According to r2SCAN+rVV10 with HSE06 band edges, Li on Zn's site in Mg2HgZnSe4 (space group I-42m) (in the growth that favours it most) (remark: further charges may be stable) has a formation energy with Fermi level in mid gap of 0.39 eV.

According to r2SCAN+U, the (103) surface of Ruddlesden-Popper Sr3Fe2O6 (space group I4/mmm) (ending in 2 O over Fe and Sr, from the bulk band edges) has an ionization potential of 4.80 eV.

According to HSE06, the (201̄) facet of Ga₂Se₅ (space group C2/m) (Se-terminated, with Se and Ga beneath, from the bulk band edges) has an ionization potential of 5.76 eV.

According to r2SCAN, the (20-1) surface of Ru2Si (space group C2/m) (ending in RuSi over Ru) has a surface energy of 2.10 J/m².

According to HSE06, the (101̄1) facet of HfBa₄O₆ (space group R3̄c) (O-terminated, with 2 Ba beneath, from the bulk band edges) has an ionization potential of 3.86 eV.

At the r2SCAN+U level, a neutral Fe vacancy (V_Fe) in FeBa₃SbO₇ (space group I4mm) (Fe-rich conditions) shows a defect formation energy of 5.53 eV.

At the r2SCAN with HSE06 band edges level, a Cl-for-S substitution (Cl_S) in FeAsS (space group P2₁/c) shows a zero phonon line (hole capture at charge 0) of 0.68 eV, a relaxation energy (hole capture at charge 0) of 0.15 eV, a mean phonon energy (hole capture at charge 0) of 37 meV, a lower bound on the Huang Rhys factor (hole capture at charge 0) of 4.2, a classical barrier to nonradiative capture (hole capture at charge 0) of 0.45 eV and an emission peak if radiative (hole capture at charge 0) of 0.52 eV.

At the r2SCAN level, the (101) surface of Sr2GaTaO6 (space group I4/m) (ending in half a plane of Ga over O, from the bulk band edges) shows an ionization potential of 5.06 eV.

At the r2SCAN with HSE06 band edges level, a Hf self-interstitial (Hfᵢ) in HfEr₂S₅ (space group Pnma) (under the most favorable growth conditions for the defect) (remark: further charges may be stable) shows a formation energy with Fermi level at valence band top (charge +4) of -0.94 eV, a formation energy with Fermi level at valence band top (charge +3) of 0.01 eV, a formation energy with Fermi level at valence band top (charge +2) of 1.18 eV and a formation energy with Fermi level at valence band top (charge +1) of 2.78 eV.

At the r2SCAN+rVV10 level, a random substitutional alloy of Cu₂CdSnTe₃.₆Se₀.₄ (space group I4̄2m) shows an energy of formation of -0.26 eV per atom.

At the r2SCAN level, the (001) facet of Ta₂S (space group Pbcm) (S-terminated, with Ta beneath) shows a work function of 4.93 eV.

According to r2SCAN+rVV10, the (011) facet of HgC₄N₃H₅Cl₂ (space group P2₁/m) (terminated by half a layer of Hg, with H beneath, from the bulk band edges) has an electron affinity of 3.55 eV.

At the r2SCAN+rVV10 level, the (111̄) facet of C₄H₈Cl₂NpO₃ (space group C2/c) (terminated by Cl (out of HCl), with H, H (out of HCl) and H beneath) shows a surface energy of 0.21 J/m².

According to r2SCAN with HSE06 band edges, a N-for-O substitution (N_O) in PbAs₂O₆ (space group P3̄1m) has a unpaired electrons (charge +1) of 2, a unpaired electrons (charge 0) of 1 and a unpaired electrons (charge -1) of 0.00.

According to r2SCAN, a self-localized electron in Pt₃MgO₆ (space group Cmmm) (remark: no self-trapped carrier was found) has a trapping energy of 0.00 eV.

According to r2SCAN with HSE06 band edges, an Al-for-Zn substitution (Al_Zn) in ZnAgNaF₄ (space group Imma) (under the most favorable growth conditions for the defect) (remark: further charges may be stable) has a formation energy with Fermi level at valence band top (charge +1) of -0.73 eV and a formation energy with Fermi level at valence band top (charge -1) of 6.33 eV.

At the r2SCAN+rVV10 level, the (201̄) facet of AgGeSeS₂ (space group C2/m) (Se-terminated, with Ag beneath) shows an outer atoms move out from slab middle (Se) of -0.09 Å.

According to HSE06, a Zr-for-Tb substitution (Zr_Tb) in DyTb₂Cs₃S₆ (space group C2/m) (remark: further charges may be stable; 4f levels left out) has a transition level above valence band (+1/0) of 2.69 eV and a transition level below conduction band (+1/0) of 0.30 eV.

At the r2SCAN level, the (10-11) surface of Ta2CoAl3 (space group R-3m) (ending in CoAl2 over Ta and, on the other side, ending in Ta over Al) shows a mean surface energy of 2.25 J/m² and a mean tensile surface stress averaged over directions of 1.8 N/m.

At the r2SCAN level, the (101̄) facet of Zn₂GeSiN₄ (space group P2₁) (terminated by N (out of ZnN), with Zn (out of ZnN) and Zn beneath) shows a surface energy of 2.68 J/m².

According to r2SCAN, the (101) facet of Cu₂ErSi₂ (space group I4/mmm) (terminated by half a layer of Er, with Cu beneath) has an outer atoms move out from slab middle (Er) of -0.31 Å.

At the r2SCAN level, the (100) facet of Co₂YAsN (space group Cmcm) (Co2YAsN-terminated, with Co2YAsN beneath) shows a surface energy of 1.67 J/m².

According to r2SCAN, BiSc₄S₂ (space group Cmcm) has an energy of formation of -1.49 eV per atom.

According to r2SCAN with HSE06 band edges, a Mg-on-K antisite (Mg_K) in perovskite MgKF₃ has a zero phonon line (hole capture at charge 0) of 7.53 eV, a relaxation energy (hole capture at charge 0) of 1.89 eV, a mean phonon energy (hole capture at charge 0) of 40 meV, a lower bound on the Huang Rhys factor (hole capture at charge 0) of 46.9, a classical barrier to nonradiative capture (hole capture at charge 0) of 4.20 eV and an emission peak if radiative (hole capture at charge 0) of 5.64 eV.